Computed values

| Compound | System | Functional | Remark | Result |
|---|---|---|---|---|
| α-GaN | Ga_i–B_Ga, charge 0, Cs symmetry | HSE06 at r2SCAN's lattice | - | B-N bond distance at the defect site 1.314 angstrom |
| β-Si3N4(0001) with 6.0 NH2 and 6.0 NH per nm² | B atom (in BClH3N2; bonded to N and Cl, and to N of the surface) of the adsorbed product of the step N-BCl2* + N2H4 → N-BCl(NHNH2)* + HCl (earlier: BCl3 binds at N-H and loses Cl as HCl), coverage 0.67 per nm² | r2SCAN+rVV10 | the product may have lower forms | d_B-N 1.41 angstrom; d_B-Cl 1.81 angstrom; d(B–N_surf) 1.41 angstrom; height h above the top non-H atom of the adsorbate-free slab 1.4 angstrom |